At the PET-OMat-S (machine-learned potential) level, NbV4Co5 (space group P4/mmm) shows an atomic volume of 12 A^3/atom. At the PET-OMat-S (machine-learned potential) level, K2BaPb2Te4 (space group C2/m) (remark: without LO-TO splitting) shows a top zone-centre optical mode of 129 cm-1. According to DFT (PBEsol), Ru4O5 (space group Cmcm) has a formation enthalpy of -0.3 eV atom⁻¹. At the HSE06 hybrid DFT level, La2Fe4AsPN2 (space group Amm2) (spins ferromagnetic) (remark: doubtful: it relaxed to a cell whose proportions differ from the given one's by over 8%) shows a net magnetization of 1.4 μB per atom. According to mTASK, C9H4BrN3S2 (space group P2_1/c) has a harmonic mean of the directional hole effective masses of 4.844 m_0. According to r2SCAN meta-GGA, ZnSnHg4S2Se4 (space group Cm) has an electron effective mass m* of 0.30 m_0. At the r2SCAN+D3(BJ) level, C7H5IO2 (space group P2_1) shows a harmonic mean of the directional hole effective masses of 1.926 m_0. According to Stillinger-Weber (force field), Hg3Zn2S5 (space group R3m) has an atomic volume of 23 A^3/atom. At the HSE06 hybrid DFT level, Hf2Al2NbN5 (space group R-3m) shows a calculated VBM–CBM gap of 0.0 eV. According to DFT (PBEsol), Li2CdPbO4 (space group Cmmm) has an energy relative to the P2/m ordering of 23.30 meV atom⁻¹. According to PET-OMat-S (machine-learned potential), Mg3Pt2Ga4 (space group C2/m) (remark: without LO-TO splitting) has a top zone-centre optical mode of 258 cm-1. According to MACE-MPA-0 (machine-learned potential), Co2AlIn (space group P-3m1) has a stiffness matrix element C44 of 64.43 GPa, a ν_VRH of 0.294, a vL (polycrystal) of 5.532 km s⁻¹, an aggregate shear-wave velocity VS of 2.986 km s⁻¹ and a Debye temperature derived from elastic moduli of 417.3 K. According to r2SCAN+D3(BJ), C16H22O8 (space group P-1) (at 2 GPa) (remark: doubtful: two programs disagree under rVV10) has a harmonic mean of the directional hole effective masses of 2.194 m_0. At the HSE06 hybrid DFT level, BaLaFeBiO6 (space group Cm) shows a net magnetization of 0.4 μB per atom. At the PET-OMat-S (machine-learned potential) level, Mn4Co3Ni (space group Amm2) shows a lowest zone-center optical phonon frequency (negative if imaginary) of 79.38 cm-1. At the PET-OMAD-S (machine-learned potential) level, InAl2As2Sb (space group Cm) shows a Debye temperature derived from elastic moduli of 277.7 K. According to r2SCAN+rVV10, Sr2Ca2Sb2S (space group I4/mmm) has an electron effective mass m* of 0.27 m_0. According to vdW-DF-C09, Ta6GaAl (space group P-6m2) (remark: doubtful: it includes the strain energy of another functional's geometry) has a formation enthalpy of 0.0 eV atom⁻¹. According to r2SCAN meta-GGA, Ca2FePbO6 (space group I4/m) (remark: not the ground state) has a calculated VBM–CBM gap of 0.0 eV. According to rVV10, C5H10N2O5 (space group C2/c) has an electron effective mass m* of 6.70 m_0. At the r2SCAN meta-GGA level, RaAs2O6 (space group P-31m) (+1.6% uniaxial strain along [1-100]) shows an atomic volume of 14 A^3/atom. At the SG4 level, HfNbMnFe (space group F-43m) shows a D(E) averaged from about 0.2 eV below to about 0.2 eV above EF of 0.418 states/eV per atom, an average Fermi velocity of 2.849 10⁵ m/s, an arithmetic mean of the Voigt and Reuss shear moduli of 87.68 GPa, an aggregate Young's modulus Y (VRH) of 231.0 GPa, a stiffness matrix element C11 of 402.8 GPa and a stiffness matrix element C12 of 114.6 GPa. According to r2SCAN meta-GGA, Ga2PAs (space group P4/mmm) (on the lattice of In2PAs) has an average Fermi velocity of 6.620 10⁵ m/s. According to SOGGA, TaCu2Al (space group P6_3/mmc) has a formation enthalpy of 0.0 eV atom⁻¹. According to PET-OMat-S (machine-learned potential), Ta12CoRh3 (space group Fm-3) has a bulk modulus B of 205 GPa. At the DFT (PBEsol) level, GaSe (space group I4/mmm) shows a D(E) averaged from about 0.2 eV below to about 0.2 eV above EF of 0.218 states/eV per atom and an average Fermi velocity of 4.529 10⁵ m/s. According to EAM (force field), MoWPt4 (space group C2/m) (-1.6% biaxial strain in the (100) plane) has an energy relative to the unstrained structure of 6.865 meV atom⁻¹ and an average in-plane normal stress (+ tensile, − compressive) of -4.571 GPa. At the MACE-MPA-0 (machine-learned potential) level, Cr8Ni (space group I4/mmm) shows a bulk modulus B of 170 GPa. According to vdW-DF3-opt2, WSi3C4 (space group R3m) (remark: doubtful: it includes the strain energy of another functional's geometry) has a formation enthalpy of 0.0 eV atom⁻¹. At the DFT (PBEsol) level, YScAl6 (space group P4/mmm) shows an atomic volume of 18 A^3/atom. At the BLYP level, Pb2YSbO6 (space group Fm-3m) shows a calculated VBM–CBM gap of 2.5 eV. At the r2SCAN meta-GGA level, PdPt5 (space group C2/m) (at 2.5 GPa) shows an a-axis length of 12.09 Å, a lattice constant b of 2.771 Å, a c of 5.556 Å, a mass density of 19.82 g/cm³, a ⟨dNN⟩ of 2.761 Å and a shortest Pt nearest-neighbour distance of 2.756 Å.